First-principles data

According to DFT (r2SCAN), Co2Ge2Lu [No. 139] (+3% [001] uniaxial strain) has a density of states within about 0.2 eV of the Fermi level of 0.391 states/eV per atom, an energy relative to the unstrained cell of 7.053 meV/atom and a uniaxial stress, positive in tension of 5.177 GPa. At the DFT (LDA) level, Pb3ZnSTe3 [R3m] (on the lattice of Hg3ZnSTe3) shows a density of states within about 0.2 eV of the Fermi level of 0.243 states/eV per atom. According to r²SCAN+D3(BJ), Ga3PSb2 [P3m1] (at 1 GPa) has a density of states within about 0.2 eV of the Fermi level of 0.029 states/eV per atom. According to hybrid DFT (HSE06), ordered Zr1.5Hf0.5N [No. 38] (in the Zr3TiN2 lattice) has a density of states within about 0.2 eV of the Fermi level of 0.350 states/eV per atom. At the OFR2 level, BaPdSnSi2 [I4mm] shows a density of states within about 0.2 eV of the Fermi level of 0.360 states/eV per atom. At the DFT (r2SCAN) level, BiScZr [No. 129] shows a density of states within about 0.2 eV of the Fermi level of 0.861 states/eV per atom, a shear modulus (Hill average) of 32.79 GPa, a Young's modulus (Hill average) of 86.65 GPa, an elastic constant C11 of 100.1 GPa, an elastic constant C12 of 66.37 GPa and an elastic constant C13 of 62.31 GPa. According to DFT (r2SCAN), BaIn2Pt2 [No. 139] has a density of states within about 0.2 eV of the Fermi level of 0.561 states/eV per atom, a Drude plasma energy (mean over directions) of 5.340 eV, a Drude plasma energy (in the basal plane) of 5.688 eV, a Drude plasma energy (along c) of 4.568 eV, a resistivity times mean free path, ρλ (mean over directions) of 12.53 10⁻¹⁶ Ω m² and a resistivity times mean free path, ρλ (in the basal plane) of 10.66 10⁻¹⁶ Ω m². According to r²SCAN+SOC, CSi2Sn5 [No. 156] (P = 4 GPa) has a density of states within about 0.2 eV of the Fermi level of 0.182 states/eV per atom. According to hybrid DFT (HSE06), MgMoPt6 [P4/mmm] has a density of states within about 0.2 eV of the Fermi level of 0.438 states/eV per atom. According to DFT (r2SCAN), Gd3SSc [No. 221] has a density of states within about 0.2 eV of the Fermi level of 0.756 states/eV per atom, a spin polarisation near the Fermi level of -32.01 %, a shear modulus (Hill average) of 33.75 GPa, a Young's modulus (Hill average) of 84.13 GPa, an elastic constant C11 of 124.1 GPa and an elastic constant C12 of 20.85 GPa. According to SCAN, Al5Ti3 [No. 42] has a density of states within about 0.2 eV of the Fermi level of 0.873 states/eV per atom. According to HISS+SOC, CoPtSi4 [No. 123] has a density of states within about 0.2 eV of the Fermi level of 0.195 states/eV per atom.